First-principles data

gas-phase electron-impact dissociative ionization BCl + e⁻ → Cl⁺ + B + 2e⁻; r²SCAN-D4//ωB97X-D3(BJ) (remark: not checked against measurements); thermodynamic threshold energy at 0 K 18.28 eV
the gas-phase dissociative electron attachment e⁻ + GeCl2(NEtMe) → GeCl2⁻ + NEtMe; r²SCAN-D4//ωB97X-D3(BJ) (remark: not checked against measurements); thermodynamic threshold energy at 0 K -0.29 eV
gas-phase dissociative electron attachment e⁻ + Si(OMe)3(OtBu) → Si(OMe)2(OtBu) + OCH3⁻; PBE0-D3(BJ)//ωB97X-D3(BJ) (remark: not checked against measurements); thermodynamic threshold energy at 0 K 3.65 eV
the gas-phase dissociative ionization e⁻ + tBuNHNH2 → NHtBu⁺ (rearranged) + NH2 + 2 e⁻, parent molecule: tert-butylhydrazine; B2GP-PLYP-D3(BJ)//ωB97X-D3(BJ) (remark: this method's mean absolute error is over its lab check's limit); thermodynamic threshold energy at 0 K 7.52 eV